DFT results

* orthorhombic Mg₃Ag₃Al₂ (Immm): r2SCAN electrons per atom (filled shells, Ag 4d) 9.8, band centre from the Fermi level (filled shells, Ag 4d) -5.72 eV, electrons per atom (filled shells, Al 3p) 2.6, band centre from the Fermi level (filled shells, Al 3p) -3.83 eV
* Y4CuIn3 (P4/mmm): r2SCAN electrons per atom (filled shells, Y 4d) 2.1, band centre from the Fermi level (filled shells, Y 4d) -1.97 eV, electrons per atom (filled shells, Cu 3d) 9.7, band centre from the Fermi level (filled shells, Cu 3d) -3.14 eV, electrons per atom (filled shells, In 5s) 1.2, band centre from the Fermi level (filled shells, In 5s) -5.83 eV
* Ca3Cu4Ge4 (Immm): r2SCAN electrons per atom (filled shells, Cu 3d) 9.7, band centre from the Fermi level (filled shells, Cu 3d) -3.29 eV, electrons per atom (filled shells, Ge 4s) 1.6, band centre from the Fermi level (filled shells, Ge 4s) -8.65 eV, electrons per atom (filled shells, Ge 4p) 3.7, band centre from the Fermi level (filled shells, Ge 4p) -2.61 eV
* KNa3Ag2As2 (Pm): r2SCAN electrons per atom (filled shells, As 4p) 4.5, band centre from the valence band top (filled shells, As 4p) -1.28 eV
* hexagonal Y₃CuGa₃Ge₂ (P6̄2m): r2SCAN electrons per atom (filled shells, Ga 4p) 2.2, band centre from the Fermi level (filled shells, Ga 4p) -3.49 eV, electrons per atom (filled shells, Ge 4s) 1.3, band centre from the Fermi level (filled shells, Ge 4s) -8.88 eV, electrons per atom (filled shells, Ge 4p) 2.9, band centre from the Fermi level (filled shells, Ge 4p) -2.90 eV
* orthorhombic MgZr₃As₄ (Cmmm): r2SCAN electrons per atom (filled shells, Zr 4d) 3.0, band centre from the Fermi level (filled shells, Zr 4d) -3.30 eV, electrons per atom (filled shells, As 4s) 1.6, band centre from the Fermi level (filled shells, As 4s) -11.61 eV, electrons per atom (filled shells, As 4p) 4.1, band centre from the Fermi level (filled shells, As 4p) -3.60 eV
* triclinic Cr₂S₃ (P1̄): r2SCAN electrons per atom (filled shells, Cr 3d) 4.7, band centre from the valence band top (filled shells, Cr 3d) -2.30 eV, electrons per atom (filled shells, S 3p) 4.6, band centre from the valence band top (filled shells, S 3p) -3.13 eV
* PbGa2I6 (R3): r2SCAN+rVV10 electrons per atom (filled shells, Pb 6s) 2.0, band centre from the valence band top (filled shells, Pb 6s) -7.42 eV, electrons per atom (filled shells, Pb 6p) 1.6, electrons per atom (filled shells, Ga 4s) 1.1, band centre from the valence band top (filled shells, Ga 4s) -6.49 eV, electrons per atom (filled shells, Ga 4p) 1.8
* trigonal Li₃HF₂ (P3m1): r2SCAN electrons per atom (filled shells, H 1s) 1.6, band centre from the valence band top (filled shells, H 1s) -0.76 eV, electrons per atom (filled shells, F 2p) 5.8, band centre from the valence band top (filled shells, F 2p) -3.88 eV
* cubic Ni₂MnAl (Fm3̄m): r2SCAN electrons per atom (filled shells, Ni 3d) 8.9, band centre from the Fermi level (filled shells, Ni 3d) -2.55 eV, electrons per atom (filled shells, Mn 3d) 5.6, band centre from the Fermi level (filled shells, Mn 3d) -3.05 eV, electrons per atom (filled shells, Al 3p) 2.8, band centre from the Fermi level (filled shells, Al 3p) -4.00 eV
* orthorhombic NbSe₃ (Cmcm): r2SCAN+rVV10 electrons per atom (filled shells, Nb 4d) 4.0, electrons per atom (filled shells, Se 4p) 4.2, band centre from the Fermi level (filled shells, Se 4p) -3.96 eV
* orthorhombic La₅Ru₂Ag₂ (Cmce): r2SCAN electrons per atom (filled shells, La 5d) 2.2, band centre from the Fermi level (filled shells, La 5d) -1.87 eV, electrons per atom (filled shells, La 4f) 0.2, band centre from the Fermi level (filled shells, La 4f) -1.59 eV, electrons per atom (filled shells, Ru 4d) 7.4, band centre from the Fermi level (filled shells, Ru 4d) -1.94 eV